First-principles data

When Sr4Bi2Te (I-42d) is calculated with DFT-HSE06, the computed band gap is 1.52 eV.
We ran DFT-r2SCAN on Nb4SiTe4 (Pbam) and found that its computed band gap is 0.00 eV.
We ran r2SCAN0 on Ca8Pt7TiF48 (R-3) and found that its computed band gap is 6.31 eV.
We ran DFT-HSE06 on Ba3Bi2O8 (R-3m) and found that its computed band gap is 3.06 eV.